Calculated properties

At the DFT (r2SCAN) level, Sr3Ag2Au4 [C2/m] shows a ρ × λ (worst axis) of 33.4 ×10⁻¹⁶ Ω m².
At the DFT (r2SCAN) level, orthorhombic LaPd3Al5 [Cmcm] shows a ρ × λ (worst axis) of 31.8 ×10⁻¹⁶ Ω m².
At the DFT (r2SCAN) level, tetragonal ordered Sn0.75Ge0.25 [P-4m2] shows a ρ × λ (worst axis) of 334 ×10⁻¹⁶ Ω m².
According to DFT (r2SCAN), Pd2Pt6In [C2/m] has a ρ × λ (worst axis) of 8.83 ×10⁻¹⁶ Ω m².
At the DFT (r2SCAN) level, triclinic Pd4Au2Ga [P1] shows a ρ × λ (worst axis) of 18.7 ×10⁻¹⁶ Ω m².
According to r²SCAN+U+rVV10, monoclinic CoCrI6 [C2/c] has a ρ × λ (worst axis) of 81.2 ×10⁻¹⁶ Ω m² and a spin polarization of the current of 98 %.
According to DFT (r2SCAN), trigonal V10Si6B [P-31m] has a ρ × λ (worst axis) of 19.4 ×10⁻¹⁶ Ω m².
According to DFT (r2SCAN), orthorhombic Y2Ni2Ga [Cmmm] has a ρ × λ (worst axis) of 25.0 ×10⁻¹⁶ Ω m².